DFT results

[TASK] an O vacancy with 2 N in place of 2 O beside it near the interface of amorphous Al2O3 on β-Ga2O3(-201), 1.1 Å into the amorphous Al2O3 from interface 1 (remark: one site in one model; one charge is only metastable; the glass itself may hold the carrier; involves a charge at which two N have bonded as N2 or its anion; the defect moves or rebonds away from this site; includes a wider rearrangement of the stack; the same calculation in HSE06 missed its lab check): transition level above valence band of β-Ga2O3 (+4/+3) = 0.00 eV, transition level above valence band of β-Ga2O3 (+4/+2) = -0.32 eV
[TASK] interstitial hydrogen near the interface of amorphous SiO2 on (010) β-Ga2O3, host a-SiO2, depth from interface 2: 1.6 Å, bonded neighbors: 1 O at q = +1, 1 Ga at q = -1 (remark: one site in one model; a metastable level in HSE06; the H stays a proton, with its electrons on the stack's own atoms; its depth differs with its charge; the same calculation in HSE06 missed its lab check): transition level above valence band of β-Ga2O3 (0/-1) = 2.49 eV